Computed values

compound, symmetry, system, theory, total magnetic moment per cell [μ_B], largest atomic spin magnetic moment [μ_B]
beta-magnesium molybdate, C2/m, "Sb substitutional on Mo (SbMo) (site 2 of 2), 1/4 substitution", SOGGA11, 1, 0.222